Ru(0001) (clean surface), surface Ru atom (bonded to 9 Ru, and to Ti of the adsorbate; level with the adsorbate-free surface's top heavy atom; one of 2 alike) beside the adsorbed product of the step Ti(NMe2)3* → Ti(NMe2)2* + NMe2* (earlier: Ti(NMe2)4 dissociates at its bond to NMe2), coverage = 0.99/nm2
functional: r²SCAN on r²SCAN+rVV10 geometries
remark: the product may have lower forms
Ru Bader charge (ground state): -0.35 e
Bader charge on Ru in the core-hole state, including the charge of the hole: -0.59 e

TiO2 in the rutile structure with Y on 2 of the Ti sites and 1 O site left vacant in 24 formula units, lowest-energy configuration found, relaxed to zero stress, space group P1, parent rutile axes with a ≤ b
functional: PBEsol on r²SCAN+rVV10 geometries
remark: not checked against measurements; the rutile cell can't hold a distortion that may lower it
average a-axis dynamical effective charge of oxygen: -2.85 e
average Born effective charge of O along the b axis: -2.86 e
average dynamical effective charge of oxygen in the c direction: -3.46 e

gaseous AlMe2(dmae), name: (2-dimethylaminoethoxo)dimethylaluminium
functional: ωB97M-V//ωB97X-D3(BJ)
ΔE_relax (cation, neutral geometry → cation geometry): -0.59 eV

low-density a-InGaZnO4 (ρ = 4.75 g/cm³), O atom (bonded to 2 In, 1 Ga and 1 Zn; 3.09 Å from the defect) at an O vacancy (charge 0; the missing O was bonded to 1 In and 3 Zn; nearest metals Zn at 1.6 Å, In at 1.6 Å, Zn at 2.3 Å, Zn at 3.0 Å and Zn at 3.1 Å)
functional: LAK on r²SCAN geometries
remark: such values missed their lab check; a learned potential made the glass; includes a lasting rearrangement of the glass
NQCC C_Q for ¹⁷O: -2.71 MHz

gas-phase reaction WF6(PMe3) → WF6 + PMe3
functional: PBE0-D3(BJ)
remark: this method missed its lab check
reaction enthalpy for bond cleavage at 298 K: 65.8 kJ/mol
ΔrS(298 K, 1 bar): 150 J/(mol K)

MoOBr* dissociation to MoBr* + O* at the (111) surface of molybdenum
functional: RPBE//rev-vdW-DF2
remark: this method puts whole depositions too far uphill
energy change of the surface reaction, each species adsorbed on its own: 0.19 eV

polar o-HfO2 with 12.5% of the cations replaced by Sc and 3.12% of the O sites left vacant as compensation, (001) film, +2% epitaxial strain, one Hf28Sc4O62 SQS supercell
functional: LDA
remark: not checked against measurements
mean static relative permittivity at constant strain: 23.4
εzz^S (static, z along the film normal): 24.6
mean optical dielectric constant: 5.08
static relative permittivity εr along the long axis a at constant strain: 21.2
constant-strain static dielectric constant, b-axis component: 24.5
static k value along the polar c axis at fixed strain: 24.6

AuCu I
functional: r²SCAN
remark: not checked against measurements; the lattice has imaginary phonons at 295 K in one or more functionals
PDOS_Cu-s(EF)/ΣPDOS(EF): 17 %
Cu p contribution to the projected density of states at the Fermi level: 12 %
Cu-d fraction of the projected DOS at the Fermi energy: 20 %
PDOS_Au-s(EF)/ΣPDOS(EF): 23 %
Au p contribution to the projected density of states at the Fermi level: 11 %
Au-d fraction of the projected DOS at the Fermi energy: 18 %

rutile titanium dioxide (P4_2/mnm, no. 136), W_Ti defect, charge +1, spin 1/2, about D2h symmetry, nucleus: Ti with 6 O at 1.93 to 1.99 Å, 2.98 Å from the atom with the most spin, mean of 2 alike
functional: r²SCAN on HSE06 geometries
remark: hardly checked against measurements for such a metal; in a test radical the isotropic part was over 25% off the all-electron value
isotropic hyperfine parameter a for ⁴⁷Ti: -7.54 MHz
axial component of the ⁴⁷Ti hyperfine tensor, (A∥ − a_iso)/2: -0.69 MHz

hydrolytic cleavage of the silicon–germanium bond of the SiGe model compound Si(GeH3)(OH)2-GeH3 facilitated by aqueous H3PO4, 3 extra explicit H2O, [etchant] = 1 M, associative pathway
functional: B3LYP-D4/C-PCM
remark: this method missed its lab check; ωB97M-V's barriers for Ge and SiGe are far above those from measured etch rates
free energy rise between the two structures that determine the ωB97M-V barrier (25 °C): 87.5 kJ/mol

SiO2 on Si(001) under 1.5% biaxial tension, O atom (bonded to 2 Si at 1.61 to 1.64 Å with an angle of 165°; 1.6 Å from the defect's centre; 0.3 Å into the amorphous SiO2 from the interface) at a Si dangling bond (backed by two Si and one O) (charge 0; spin moment 1 μB; 0.8 Å into the Si from the interface) in a stack
functional: PBEsol ΔSCF on HSE06 geometries
remark: atoms' shifts narrowly missed their lab check; one small model of the interface
oxygen 1s chemical shift excluding final-state screening, referred to the average photoemission line inside the amorphous SiO2 film without the defect: 0.10 eV
final-state term in ΔEB(O 1s), taking the interior mean of the defect-free amorphous SiO2 as zero: -1.19 eV

monoclinic gallium oxide, As_Ga defect, Ga(oct) site, charge state 0, [defect] = 1 × 10²⁰ cm⁻³, directional average
functional: r²SCAN + T-matrix and Boltzmann transport
remark: this method missed its lab check
κph at 300 K for a 20 nm phonon-boundary scattering length: 5.54 W m-1 K-1
κph at 300 K for a 100 nm phonon-boundary scattering length: 8.89 W m-1 K-1
κph at 300 K for a 1000 nm phonon-boundary scattering length: 13.5 W m-1 K-1

gas-phase electron-impact dissociative ionization IrI(CO)3 + e⁻ → CO⁺ + IrI(CO)2 + 2e⁻
functional: B2GP-PLYP-D3(BJ)//ωB97X-D3(BJ)
remark: not checked against measurements
thermochemical onset at 0 K: 15.69 eV

H atom elimination from CoH2F upon gas-phase electron capture to leave the CoHF⁻ anion
functional: B2GP-PLYP-D3(BJ)//ωB97X-D3(BJ)
remark: not checked against measurements; a ground state's spin is unsure; a species has a lower, rearranged form; spin-contaminated
thermochemical onset at 0 K: -0.73 eV

bixbyite indium oxide (Ia-3, no. 206), Au_In defect, net charge +2, on the indium lattice site with 6 In–O bonds of 2.18 Å
functional: r²SCAN
remark: such values missed their lab check, which had only other elements
In 3d core-electron binding energy shift ΔCEBE referenced to defect-free bulk (initial-state model, mean of 6 atoms at a distance of 3.4 Å from the defect centre): 0.78 eV
In 3d core-electron binding energy shift ΔCEBE referenced to defect-free bulk (initial-state model, mean of 3 atoms at a distance of 3.9 Å from the defect centre): 0.72 eV

Co substituting for Si at the Σ11 (113)[1-10] symmetric tilt grain boundary in fluorite CoSi2, 1.07 solute atoms per nm²
functional: LDA + Landauer transport
remark: the same calculation in r2SCAN missed its lab check on pure metals' clean boundaries; what a magnetic solute adds depends strongly on the functional; the functionals differ on the solute's moment; may not be converged; its magnetic state is unsure
segregation-induced change in GB specific resistance: -0.24 fΩ m²
specific resistance (resistance × area): 1.62 fΩ m²
⟨R⟩, average electron reflection probability: 56.8 %
area-normalized Landauer conductance: 0.3515 ×10¹⁵ S/m²